First-principles data

ScRhGa5 (P4/mmm), neutral Ga vacancy (12-fold site), 28-atom cell
functional: DFT-r2SCAN
density of states within about 0.4 eV of the Fermi level: 0.312 states/eV per atom

monoclinic SbAsP6 (#6)
functional: BEEF-vdW
density of states within about 0.4 eV of the Fermi level: 0.195 states/eV per atom

trigonal Hf3Ta2NbC6 (#156)
functional: DFT (LDA)
density of states within about 0.4 eV of the Fermi level: 0.260 states/eV per atom

orthorhombic Ba2AgO4 (#69)
functional: DFT-PBEsol
density of states within about 0.4 eV of the Fermi level: 0.470 states/eV per atom

trigonal Y2HfN3 (#164), point defect Sn_Hf, 1 out of 4
functional: DFT-HSE06
density of states within about 0.4 eV of the Fermi level: 0.196 states/eV per atom

trigonal Zr6FeSb2 (#157), point defect Ta_Zr (14-fold site), 1 out of 18
functional: DFT-PBEsol
density of states within about 0.4 eV of the Fermi level: 0.921 states/eV per atom

tetragonal ordered Hf0.6Zr0.4C (#139)
functional: SG4
density of states within about 0.4 eV of the Fermi level: 0.154 states/eV per atom

alpha-ThSi2-type CaSi2, point defect Cd_Ca, 1 out of 18
functional: DFT-HSE06
density of states within about 0.4 eV of the Fermi level: 0.248 states/eV per atom

tetragonal TaCo2Al5 (#139), neutral point defect V_Ta, simulation box of 40 atoms
functional: r²SCAN+rVV10
density of states within about 0.4 eV of the Fermi level: 0.297 states/eV per atom

cubic spinel MgV2O4, point defect Ru_Mg, 1 out of 4
functional: optB88-vdW
remark: not the ground state; doubtful
density of states within about 0.4 eV of the Fermi level: 0.696 states/eV per atom
spin polarisation near the Fermi level: 72.94 %
net spin moment of the cell: 11.65 μB
largest spin moment on one atom: 2.271 μB

orthorhombic La2Co5B4 (#69), point defect Ru_Co (site 1 of 3), 1 out of 15
functional: DFT-HSE06
density of states within about 0.4 eV of the Fermi level: 0.188 states/eV per atom

monoclinic V11Ru (#12), point defect W_V (site 1 of 5), 1 out of 22
functional: DFT-r2SCAN
density of states within about 0.4 eV of the Fermi level: 1.234 states/eV per atom